| Crystal | Space group | Theory | Result |
|---|---|---|---|
| MoRh3Pt12 | #123 | r²SCAN | average net Bader charge per Mo atom 1.29 e; average net Bader charge per Rh atom 0.24 e; average net Bader charge per Pt atom -0.17 e |
| C10H14B2Cl4CuN2O4 | #2 | r²SCAN+rVV10 | average net Bader charge per N atom -1.37 e; average net Bader charge per H atom 0.34 e; average net Bader charge per Cu atom 1.01 e; average net Bader charge per B atom 2.31 e; average net Bader charge per C atom 0.08 e; average net Bader charge per O atom -1.44 e |
| CuAu-ordered Ga2AsP | P-4m2 | r²SCAN | average net Bader charge per Ga atom 0.84 e; average net Bader charge per As atom -0.78 e; average net Bader charge per P atom -0.90 e |
| LaZn11Ga | #12 | r²SCAN | average net Bader charge per La atom 1.36 e; average net Bader charge per Zn atom -0.10 e; average net Bader charge per Ga atom -0.27 e |
| KAl5S8 | #12 | r²SCAN | average net Bader charge per K atom 0.85 e; average net Bader charge per Al atom 2.37 e; average net Bader charge per S atom -1.58 e |
| 1T-chromium ditelluride | - | r²SCAN+rVV10 | average net Bader charge per Cr atom 0.93 e; average net Bader charge per Te atom -0.46 e |
| MgH4S2I2 | #35 | r²SCAN+rVV10 | average net Bader charge per Mg atom 1.69 e; average net Bader charge per H atom 0.05 e; average net Bader charge per S atom -0.15 e; average net Bader charge per I atom -0.78 e |
| Mg2Au6Sn | #12 | r²SCAN | average net Bader charge per Mg atom 1.64 e; average net Bader charge per Au atom -0.68 e; average net Bader charge per Sn atom 0.79 e |
| Rb2Cu2AuBr6 | #12 | r²SCAN+rVV10 | average net Bader charge per Rb atom 0.86 e; average net Bader charge per Cu atom 0.52 e; average net Bader charge per Au atom 0.38 e; average net Bader charge per Br atom -0.53 e |
| Ba3Sr3InGa2 | #189 | r²SCAN | average net Bader charge per Ba atom 1.04 e; average net Bader charge per Sr atom 1.15 e; average net Bader charge per In atom -2.56 e; average net Bader charge per Ga atom -2.01 e |
| LiRh3Cd4 | #139 | r²SCAN | average net Bader charge per Li atom 0.86 e; average net Bader charge per Rh atom -0.53 e; average net Bader charge per Cd atom 0.19 e |
| SrY2S4 | #63 | r²SCAN+rVV10 | average net Bader charge per Sr atom 1.55 e; average net Bader charge per Y atom 2.03 e; average net Bader charge per S atom -1.40 e |
| TlCeF5 | Immm | r²SCAN | average net Bader charge per Tl atom 0.93 e; average net Bader charge per Ce atom 2.64 e; average net Bader charge per F atom -0.71 e |
| Ca3Rh2Zn9 | #71 | r²SCAN | average net Bader charge per Ca atom 1.37 e; average net Bader charge per Rh atom -0.92 e; average net Bader charge per Zn atom -0.25 e |
| SrBi2S4 | Pnma | r²SCAN+rVV10 | average net Bader charge per Sr atom 1.55 e; average net Bader charge per Bi atom 1.40 e; average net Bader charge per S atom -1.09 e |
| Y2MgP | R-3m | r²SCAN+rVV10 | average net Bader charge per Y atom 1.49 e; average net Bader charge per Mg atom -0.91 e; average net Bader charge per P atom -2.07 e |